DFT results

otherwise clean AlAs(110), reaction AsH3(g) + CH3* → AsH2* + CH4(g) (exchange with a surface group; the molecule's H atom bonds to the surface group's C atom, and the rest of the molecule stays on the surface) at a surface Al atom, a neighbouring As bears H, 1.36 nm² cell by transition-state theory on rev-vdW-DF2//r²SCAN+rVV10 (remark: not checked against measurements) => base-10 logarithm of the per-site rate (s⁻¹, per free site) of barrier crossing from the gas at 1 Torr and 400 °C 0.1, base-10 logarithm of the per-site rate (s⁻¹, per free site) of barrier crossing from the gas at 1 Torr and 550 °C 0.4, base-10 logarithm of the per-site rate (s⁻¹, per free site) of barrier crossing from the gas at 1 Torr and 700 °C 0.6, log10 of the rate coefficient in s⁻¹ for crossing the barrier out of the adsorbed state at 400 °C 5.3, log10 of the rate coefficient in s⁻¹ for crossing the barrier out of the adsorbed state at 550 °C 6.5, log10 of the rate coefficient in s⁻¹ for crossing the barrier out of the adsorbed state at 700 °C 7.2
m-zirconia, Si_{Zr}–V_{O} complex, charge +2, at a 4-fold site of O and a 3-fold site of O, C1 symmetry by DFT-r2SCAN => average distance between the defect Si atom and 4 neighboring O atoms 1.679 Å, total magnetic moment (spin contribution) 0 μB
tetragonal strontium titanate, Ni_{Ti}, net spin 0 μB at charge 0 and 1 μB at charge -1 by DFT-HSE06 (remark: one charge is never the lowest (negative U); depends on the cell's size; may include a distortion of the host itself; such values missed their lab check) => Franck–Condon energy E_FC in final charge state 0, from the ground-state geometry of initial charge state -1 1.13 eV, dimensionless Huang–Rhys coupling constant S for the defect relaxing in charge state 0 from its charge -1 geometry 25, effective harmonic phonon energy of the q = 0 potential energy curve in the 0/-1 configuration coordinate diagram 39 meV, Franck–Condon energy E_FC in final charge state -1, from the ground-state geometry of initial charge state 0 1.26 eV, dimensionless Huang–Rhys coupling constant S for the defect relaxing in charge state -1 from its charge 0 geometry 25, effective harmonic phonon energy of the q = -1 potential energy curve in the 0/-1 configuration coordinate diagram 44 meV
2H-MoTe2 (P63/mmc) with F on 6.25% of the Te sites (1.6×10²¹ cm⁻³), bulk layered crystal, periodic array of neutral dopants, at the undoped r2SCAN+rVV10 lattice, site symmetry 3m, no spin-orbit coupling by r²SCAN on r²SCAN+rVV10 geometries (remark: not checked against measurements) => computed energy gap of the pure host crystal 0.878 eV
Ca/Nb co-doped tetragonal HfO2 (P42/nmc) with 6.25% Ca and 12.5% Nb on the cation sites, stress-free, one quasi-random Hf26Nb4Ca2O64 cell by DFT-HSE06 (remark: not checked against measurements; the tetragonal cell is distorted, and is tetragonal only on average) => shortest pseudocubic lattice parameter 5.066 Å, b_pc (a_pc ≤ b_pc ≤ c_pc) 5.081 Å, pseudocubic long-axis length 5.320 Å
clean amorphous InGaZnO4 surface, gain peak (mostly the antisymmetric C-H stretch of CH3 bonded to Al) in the infrared difference spectrum (after less before, reacting groups only, field normal to the surface, 20 cm-1 line width) of the step AlMe2* → AlMe* + Me* (earlier: AlMe3 monomer dissociates at its bond to Me), 1.2 nm² cell by r²SCAN+rVV10 (remark: not checked against measurements; one small patch, and a learned potential made the glass; the product may have lower forms) => IR intensity increase ΔI per cell, as one line of the same peak height 2.9 km/mol
hexagonal gallium nitride, Pd_{Ga}, charge 0, spin 3/2, about C3v symmetry, nucleus: N with 3 Ga at 1.93 to 1.94 Å and 1 Pd at 2.09 Å, 2.09 Å from the atom with the most spin, mean of 4 alike by DFT-HSE06 => l = 1 component of the spin population in the atom's PAW sphere 0.217 electrons
niobium nitride (space group P-6m2), vacancy-mediated migration of chromium, on Nb's site, paired with a vacancy of Nb, rich limits set by the pure elements or spontaneous vacancies, ignoring other compounds by PBEsol on r²SCAN geometries (remark: the same calculation in r2SCAN missed its lab check; diffusion in real samples may be far faster) => diffusion activation energy at the equilibrium vacancy concentration under Nb-rich conditions 6.67 eV, diffusion activation energy at the equilibrium vacancy concentration under N-rich conditions 4.01 eV
ceria (CeO₂), Ag-on-Ce substitution, μi = μi(pure element) for every species by r²SCAN with HSE06 band edges (remark: not checked against measurements) => formation energy (E_F = E_g/2) 12.85 eV, energetically most favorable charge state, Fermi level halfway between VBM and CBM -1 e
Nb-doped Cu(111) (one substitutional dopant, site 4.1 Å below the surface) by rev-vdW-DF2 => Nb height above the topmost atoms of the clean surface -4.06 Å, deviation of the niobium atom from the regular lattice position 0.09 Å, distance from the niobium atom to its nearest copper neighbor 2.58 Å, Nb Bader charge 0.96 e, largest atomic displacement in the host lattice 0.14 Å
the second transition state in the aqueous cleavage of the Ti-O bond of TiF3-OSi(OH)3 (a cluster model of a silicate of Ti) by F⁻, 3 further explicit waters, etchant at 1 mol/L, a path on which the metal first binds the new group; at this point: Ti-O breaks by B3LYP-D4/C-PCM (remark: the vibrations don't confirm a saddle) => Ti–O_LG distance (LG: leaving group) 3.626 Å, modulus of the imaginary frequency ω_i 30 cm-1
Ru(10-10) with a terrace Cl coverage of 6.5 nm⁻², etch step *RuOCl + *Cl → RuOCl2(g) (the Ru is an adatom, and takes Cl from the terrace), 0.92 nm² cell by RPBE//r²SCAN+rVV10 (remark: not checked against measurements; its electronic state is in doubt; r2SCAN+rVV10's magnetism here may be an artefact; the saddle may be that of another motion) => activation barrier 0.33 eV, reverse barrier height referenced to the adsorbed products 0.02 eV
reaction Ir(EtCp)(chd)* → Ir(cyclo[CH2CHCHCHCHCH])(EtCp)* + H* on Ir(211) precovered with 7.7 NH per nm², 1.82 nm² cell, chd: 1,3-cyclohexadiene by rev-vdW-DF2 => TS C···H distance (bond cleavage) 1.58 Å, ν_imag of the transition state (magnitude, slab frozen) 632 cm-1, net Bader charge of the adsorbate at the transition state -0.15 e, ZPE correction to the forward barrier -0.08 eV
amorphous SiO2 with 4.1 OH per nm², Sn atom (in C6H18N3Sn; bonded to 3 N, and to O of the surface) of the adsorbed product of the step O-H* + Sn(NMe2)4 → O-Sn(NMe2)3* + HNMe2, coverage 0.69 per nm² by r²SCAN ΔSCF on r²SCAN+rVV10 geometries (remark: not checked against measurements; one small patch, and a learned potential made the glass; the surface is metastable, as it has a lower form; the product may have lower forms) => Sn 3d5/2 XPS shift relative to Sn bonded to 4 N in tetrakis(dimethylamido)tin vapor 1.14 eV, initial-state part of the Sn 3d5/2 shift (relative to Sn bonded to 4 N in gaseous Sn(NMe2)4) 1.61 eV, final-state (screening) part of the Sn 3d5/2 shift (relative to Sn bonded to 4 N in gaseous Sn(NMe2)4) -0.47 eV
silylation channel of the gas-phase Ti(CH3)Cl3 + SiH2Cl2 reaction leading to Ti(SiHCl2)(CH3)Cl2 + HCl by ωB97M-V//ωB97X-D3(BJ) (remark: not checked against measurements) => Δ_rH(298 K) 176.6 kJ mol⁻¹, ΔG of reaction at 100 °C and 1 bar 178.0 kJ mol⁻¹, ΔG of reaction at 200 °C and 1 bar 179.9 kJ mol⁻¹, ΔG of reaction at 300 °C and 1 bar 181.9 kJ mol⁻¹, ΔG of reaction at 400 °C and 1 bar 184.1 kJ mol⁻¹
loss of one Br atom from adsorbed SiBr(CH3)2 to the W(110) surface, leaving Si(CH3)2* and Br* by harmonic transition-state theory on r²SCAN+rVV10//rev-vdW-DF2 (remark: the same calculation in rev-vdW-DF2 missed its lab check on barriers) => decadic logarithm of the forward rate coefficient in s⁻¹ at 200 °C 11.9, decadic logarithm of the forward rate coefficient in s⁻¹ at 300 °C 11.9, decadic logarithm of the forward rate coefficient in s⁻¹ at 400 °C 11.9, 300 °C reverse rate constant per site at unit coverages, log10(k/s⁻¹) -16.7
Ta4N5 (space group I4/m), F trapped at a vacancy of Ta, F next to 2 Ta and 3 N, including the vacancy's formation, F taken from F2 gas, removed Ta referred to the pure element by PBEsol on rescaled r²SCAN geometries (remark: not checked against measurements) => dissolution energy neglecting zero-point vibrations 2.46 eV, dissolution energy with r2SCAN zero-point correction 2.50 eV
rock salt Zn0.67Mg0.33O with Al on 12.5% of the cation sites and compensating vacancies on 6.25% of the cation sites, stress-free, one quasi-random Zn23Mg16Al6O48 cell by DFT-PBEsol (remark: not checked against measurements) => cell parameter a 4.212 Å
amorphous oxide with a metal composition of In:Ga:Zn = 4:1:1, O atom (bonded to 3 In and 1 Ga at 1.89 to 2.40 Å), defect-free, quenched sample 6 by LAK on r²SCAN geometries (remark: such values missed their lab check; a learned potential made the glass) => ¹⁷O QCC (C_Q) -5.28 MHz
amorphous GaZnO_x (Ga/Zn = 2/1), O atom (bonded to 3 Ga; 2.81 Å from the defect) at an O vacancy holding one H (charge -1; as H on metal; the missing O was bonded to 2 Ga and 1 Zn; nearest metals Ga at 1.4 Å, Zn at 1.8 Å, Ga at 2.2 Å, Ga at 3.1 Å and Ga at 3.2 Å) by LAK on r²SCAN geometries (remark: such values missed their lab check; a learned potential made the glass; metals trap two of the electrons) => ¹⁷O QCC (C_Q) 5.13 MHz
(111) face of silicon with F at a coverage of 2.6 nm⁻² substituting for Cl in an original termination of one Cl per outermost atom, recoil ejection of F from the surface, kick along the outward normal to the F atom, which has 1 F-Si bond to the surface and lies 0.45 Å below the highest atom, 1.15 nm² cell at 0 K by DFT-r2SCAN => length of the F-Si bond anchoring it to the surface prior to recoil 1.61 Å, initial Bader charge of the F recoil atom -0.85 e
gallium vacancy near the interface of HfO2 with the (0001) surface of GaN, 3.5 Å into the GaN from interface 1, the Ga face, (0001), of GaN against HfO2, at a site bonded to 4 N by DFT-HSE06 (remark: one site in one model; the defect moves or rebonds away from this site; this method missed its lab check) => one third of the trace of the 14N hyperfine tensor A, atom with the most spin, charge state +4 100.3 MHz
near-interface Se vacancy with one extra F atom in the a-Al2O3/1L WSe2 stack, 1.6 Å into the monolayer WSe2 from interface 1 by HSE06+D3(BJ) (remark: one site in one model; this method missed its lab check) => one third of the trace of the 183W hyperfine tensor A, atom with the most spin, charge state 0 8.5 MHz
nitrogen dangling bond with two Si neighbours and one Al neighbour plus an added F atom, near the interface of Si3N4 grown on the polar faces of Al0.25Ga0.75N, 1.1 Å into the amorphous Si3N4 from interface 1, the metal face, (0001), of Al0.25Ga0.75N against Si3N4 by DFT-HSE06 (remark: one site in one model; the site was built around H, so may be tight; a lower structure may be missing; the passivant doesn't stay bonded at the defect; the defect moves or rebonds away from this site; not checked against measurements) => passivation reaction energy relative to F2 molecules, with the Fermi level at Al0.25Ga0.75N midgap (negative if exothermic) -1.12 eV, passivation energy using HF, liberating 1/2 H2, negative when exothermic, with E_F at gap centre of Al0.25Ga0.75N 1.79 eV
wurtzite aluminum nitride, Sc_{Al}–Si_{Al} complex, in its lowest form at each charge by DFT-r2SCAN (remark: not checked against measurements) => trace of the relaxation volume tensor for q = +1, E_F at the VBM 3.6 Å^3, relaxation volume in charge state +1 with the Fermi level at the conduction band minimum 10.4 Å^3, formation energy shift per percent of tensile biaxial (001) strain, q = +1, at E_F = E_V -20 meV/%, dE_f/dε for uniaxial stress ∥ [100] (ε > 0 in tension, q = +1, E_F = E_VBM, min. over orientations) -23 meV/%, upper limit over orientations of the formation energy vs. tensile strain slope, uniaxial stress along [100], charge +1, Fermi energy at the valence band edge 2 meV/%
Ti2AlN (space group P63/mmc), Cl_{i}, most stable site, Cl next to 2 Ti and 3 Al, Cl taken from Cl2 gas by PBEsol on rescaled r²SCAN geometries (remark: not checked against measurements) => dissolution energy neglecting zero-point vibrations 1.80 eV, dissolution energy with r2SCAN zero-point correction 1.84 eV
Co(CO)4 adsorbed on the Si-terminated CoSi2(111) surface pre-covered by 5.4 I nm⁻², 1.12 nm² cell by optB88-vdW//rev-vdW-DF2 (remark: the same calculation in rev-vdW-DF2 missed its lab check on clean surfaces) => E_ads (negative if bound) -1.24 eV, adsorption energy difference from the bare surface (positive if weaker) 0.57 eV
zinc-blende gallium arsenide, Ga_{As}–S_{As} complex, charge 0, spin 1/2, about C1 symmetry, nucleus: As with 4 Ga at 2.45 to 2.51 Å, 3.95 Å from the atom with the most spin by DFT-HSE06 (remark: sensitive to the k-mesh; the sign means little, as η is near 1) => quadrupole coupling constant e²qQ/h of ⁷⁵As -12.9 MHz, quadrupolar asymmetry parameter η_Q 0.90
SiHCl3* dissociation into SiCl3* and H* on Si-terminated NiSi2(111) with 8.7 preadsorbed Cl atoms per nm², 1.15 nm² cell by harmonic transition-state theory on RPBE//rev-vdW-DF2 (remark: the barrier may be too high, as the path starts above the reactants' lowest state; the surface itself rearranges; the layer rearranges into a higher form than its reference, and a lower one may exist; may be too fast, as any rise to the separated fragments isn't counted) => decadic logarithm of the reactive sticking coefficient at 300 °C in the absence of blocking by the layer -36.7
Si at the Ir(111)/TiN(001) coincidence interface, one solute atom per 1.02 nm², matched at 16:11 surface cells, rotated by 4.3°, TiN strained by 3.6% and 0.3% by DFT-PBEsol (remark: not checked against measurements; an idealized interface, with no sites tried inside the TiN) => impurity segregation energy from substitutional solution in bulk iridium, energetically most favourable site (negative if bound) -0.58 eV
post-reaction complex of the abstraction Al(CH3)3 + O → Al(CH2)(CH3)2 + OH in the gas phase, triplet by PBE0-D3(BJ)//ωB97X-D3(BJ) (remark: not checked against measurements) => enthalpy change from the free reactants at 298 K -231.8 kJ mol⁻¹
S-doped 3C-SiC (F-43m) with 6.25% of the Si sites substituted (3.0×10²¹ cm⁻³), periodic array of neutral dopants, at the undoped r2SCAN lattice, site symmetry 3m, no spin-orbit coupling by DFT-r2SCAN (remark: not checked against measurements; another form is close in energy, and other methods may prefer it; the conduction band edge is ill-defined) => energy of the lowest split conduction-band-edge level in the doped crystal relative to the undoped edge -1.669 eV, unfolded spectral weight of the lowest component of the split conduction band minimum 8 %, shift with doping of the next-to-lowest level of the split conduction band minimum (CBM) -0.888 eV, CB-edge spectral weight in the 2nd-lowest split level 8 %, doping-induced shift of the third-lowest CBM sublevel 0.082 eV, spectral weight of the third-lowest component of the split conduction band edge 65 %